Simulation summary

Within r²SCAN, rhombohedral Ba2CrRuO6 in R-3m is found to have a formation energy from the elements of -2.4 eV per atom.
Within r²SCAN, BaPt5 in P6/mmm is found to have a formation energy from the elements of -0.6 eV per atom.
Ba$_2$ScAlTe$_3$Se$_2$ in Cmc2$_1$, No. 36 was studied in r²SCAN+rVV10, where its total magnetic moment per atom equals 0.0 μ_B/atom.
Within HSE06, CsAgCl2 in I4/mcm is found to have a calculated direct band gap of 3.76 eV.